Simulation summary

monoclinic Cu$_{2}$S$_{2}$Se$_{2}$SiZn [C2, monoclinic], Mn-for-Cu substitution, substitution level 1/8 / N12 (remark: doubtful: the moment doesn't fit the electron count, so bands are partly filled on this k-mesh) / total spin moment m$_{s}$ of the cell: 4.111 μB / maximum local spin moment: 3.455 μB
monoclinic Cd$_{3}$Hg$_{6}$S$_{2}$Te$_{8}$Zn [Cm, monoclinic] / Stillinger-Weber (force field) / shear modulus (VRH average): 18.29 GPa / Young's modulus (Voigt–Reuss–Hill average): 48.56 GPa / highest Γ-point phonon frequency of the simulation cell: 389.6 cm-1 / energy relative to the composition-weighted average of Cd$_{2}$Hg$_{3}$STe$_{4}$ and Zn$_{2}$Hg$_{3}$STe$_{4}$ in their R3m forms: -10.42 meV per atom / Voigt-Reuss-Hill Poisson ratio ν$_{VRH}$: 0.327 / polycrystalline longitudinal sound velocity: 3.155 km/s
monoclinic BiTe$_{4}$Tl$_{5}$ [C2/m, monoclinic], (100) slab, film thickness 9.6 Å / HISS / E$_{vac}$ − E$_{CBM}$: 3.1 eV
orthorhombic B$_{2}$LaMnTi [F222, orthorhombic] / DFT-LDA / net magnetization: 0.2 Bohr magnetons per atom
tetragonal In$_{12}$MgSn$_{3}$ [P4/mmm, tetragonal] / r2SCAN meta-GGA / density of electronic states g(E) within roughly 0.4 eV on either side of the Fermi level: 0.422 states/eV per atom
rhombohedral Ge$_{4}$Pd$_{3}$ [R-3m, rhombohedral] / DFT (PBEsol) / density of electronic states g(E) within roughly 0.2 eV on either side of the Fermi level: 0.378 states/eV per atom / shear modulus (VRH average): 29.65 GPa / Young's modulus (Voigt–Reuss–Hill average): 82.48 GPa / elastic constant C$_{11}$: 151.1 GPa / elastic constant C$_{12}$: 120.0 GPa / elastic constant C$_{13}$: 92.63 GPa
cubic Mo$_{3}$Pb [Pm-3n, cubic] / PBEsol+DMFT / largest paramagnetic-state d-shell local moment at long times: 0.112 μB / instantaneous d-shell moment (maximum over sites): 1.780 μB / mass enhancement m*/m: 1.134
KHgTlTe [F-43m], Bi substituting for Te, 1 in 8 / DFT-LDA (remark: doubtful: it includes the strain energy of another functional's geometry) / substitutional energy: 1.5 eV
orthorhombic AlIn$_{3}$P$_{2}$Sb$_{2}$ [Amm2, orthorhombic] / WC / computed E$_{gap}$ (HOMO-LUMO): 0.049 eV
monoclinic silicon carbide [Cm, monoclinic], (010) slab, film thickness 5.9 Å / DFT (PBEsol) / computed band gap: 0.2 eV; vs observed: bulk SiC (6H): band gap 3.02 eV (below 5 K)
tetragonal InLa$_{2}$Zn$_{2}$ [P4/mbm, tetragonal], neutral La-on-In antisite defect, 30-site supercell / HSE06 hybrid DFT / density of electronic states g(E) within roughly 0.4 eV on either side of the Fermi level: 0.668 states/eV per atom
triclinic As$_{2}$Ba$_{3}$Hf$_{3}$P$_{4}$ [P-1, triclinic] / r2SCAN meta-GGA / mean interatomic distance between phosphorus and its 3 nearest neighbouring atoms: 2.685 Å
Sr3AlO4H [I4/mcm] / B1WC / computed maximum gap around the Fermi energy: 5.841 eV / computed E$_{gap}$ (HOMO-LUMO): 5.841 eV
orthorhombic strontium titanate [Imma, orthorhombic], N-for-O substitution (5-fold site), 16.7% N substitution / mTASK / total spin moment m$_{s}$ of the cell: 1 μB / maximum local spin moment: 0.661 μB
orthorhombic ordered InAs$_{0.4}$Sb$_{0.6}$ [Imm2, orthorhombic], (010) slab, film thickness 11.2 Å / DFT (PBEsol) / γ$_{surf}$: 0.4 J m-2
hexagonal Mg$_{2}$Pd$_{3}$Zr$_{3}$ [P6$_{3}$/mcm, hexagonal], neutral Pd vacancy, 32-site supercell / r2SCAN meta-GGA / density of electronic states g(E) within roughly 0.4 eV on either side of the Fermi level: 0.776 states/eV per atom
tetragonal Se$_{2}$Ti$_{3}$ [I4/mmm, tetragonal], Te-for-Se substitution, substitution level 1/10 / r2SCAN+D3(BJ) / density of electronic states g(E) within roughly 0.4 eV on either side of the Fermi level: 0.572 states/eV per atom
tetragonal Ni$_{2}$PdSn [P4/mmm, tetragonal], Cd-for-Pd substitution, substitution level 1/8 / DFT (PBEsol) (remark: doubtful: the average over energy may be far from the value at the Fermi level itself, and can even change the other way) / density of electronic states g(E) within roughly 0.4 eV on either side of the Fermi level: 0.487 states/eV per atom
orthorhombic CoF$_{4}$Mg [Cmmm, orthorhombic], O-for-F substitution (next to 1 Co and 2 Mg), 6.25% O doping, +1% biaxial strain in the (001) plane ({001} in the parent tetragonal cell) / WC / total spin moment m$_{s}$ of the cell: 13 μB / maximum local spin moment: 2.844 μB
tetragonal Al$_{2}$CuPd [P4/mmm, tetragonal], Pt-for-Cu substitution, substitution level 1/8 / GAM / density of electronic states g(E) within roughly 0.4 eV on either side of the Fermi level: 0.217 states/eV per atom
MgPt5Pd2 [I4/mmm] / DFT (PBEsol) / elastic constant C$_{33}$: 318.7 GPa / elastic constant C$_{44}$: 109.2 GPa / Voigt-Reuss-Hill Poisson ratio ν$_{VRH}$: 0.326 / polycrystalline longitudinal sound velocity: 4.537 km/s / isotropic aggregate V$_{S}$: 2.304 km/s / Debye temperature from elastic constants: 312.9 K
cubic Rh$_{7}$Ti [Fm-3m, cubic], Zr-for-Ti substitution, substitution level 1/4 / r2SCAN+SOC / substitutional energy: -0.1 eV
rhombohedral Mg$_{2}$PtSr [R3m, rhombohedral] / PET-MAD-S 1.6 (machine-learned potential) / frequency of the lowest Γ-point optical mode (negative values denote imaginary frequencies): 75.42 cm-1
tetragonal Ba$_{2}$HfO$_{4}$ [I4/mmm, tetragonal], (001) slab, film thickness 13.3 Å / HSE06@PBE / E$_{vac}$ − E$_{VBM}$: 4.9 eV